DFT results

Within DFT-PBE, neutral S_W in a sheet of ordered Mo0.5W0.5S2 (36-atom cell, from the pure elements) (remark: doubtful: it includes the strain energy of another functional's geometry) is found to have a formation energy of 6.44 eV.

ordered Ge0.625Sn0.375 (#156) was studied in DFT-PBE, where its lattice parameter a equals 4.309 Å and its c lattice constant equals 14.12 Å.